Ba$_2$SrAg(100) surface (Pnma, No. 62), 4.2 Å film by PBEsol -> electron work function 2.35 eV
Pd8AgZn2 (Immm), (001) surface, 11.9 Å film by r²SCAN+SOC -> electron work function 4.94 eV
Ta$_4$AlSi(100) surface (I422, No. 97), 6.2 Å film by LDA -> electron work function 3.86 eV
Ag2CuSnSe4 (I-4), (100) surface, 5.9 Å film by GAM -> electron work function 4.94 eV
SrFe$_2$NAs(100) surface (Cmcm, No. 63), 3.9 Å film by HSE06 -> electron work function 3.09 eV
YScAgCu, thin film exposing the (110) face, about 10 Å thick by LDA -> electron work function 3.55 eV
MoRu$_4$Al$_3$(100) surface (I4/mmm, No. 139), 4.2 Å film by HISS -> electron work function 4.70 eV
MoMnFeAl(110) surface (F$\bar{4}$3m, No. 216), 4.1 Å film by r2SCAN (remark: doubtful) -> electron work function 4.78 eV
Nb$_2$TiMoC$_4$(100) surface (I$\bar{4}$m2, No. 119), 8.8 Å film by r²SCAN+D3(BJ)-ATM -> electron work function 3.71 eV
SnPtO4 (Cmmm), (010) surface, 9.9 Å film by MS0 -> electron work function 6.14 eV
Ca$_3$Pd$_2$In$_3$Ge(10$\bar{1}$0) surface (P$\bar{6}$2m, No. 189), 19.7 Å film by r2SCAN -> electron work function 3.03 eV
MoPt(101) surface (P4/mmm, No. 123), 11.3 Å film by HSE06 -> electron work function 5.08 eV